Crystal & Space group & Functional & Conduction-band effective mass [m0] \\
\hline
ordered Ga0.5Al0.5Te & I4/mcm & r²SCAN & 0.47 \\